Simulation summary

Crystal  Case  Method  Remark  Binding energy before reaction (negative if bound) [eV]  Reaction energy relative to the separated reactants [eV]
bare TiN(100)  reaction HfCp(NMe2)3 → Hf(C5H5)(NMe2)2* + NMe2* (dissociative adsorption), 1.16 nm² cell  r2SCAN+rVV10  not checked against measurements; its electronic state is in doubt  -2.13  -2.75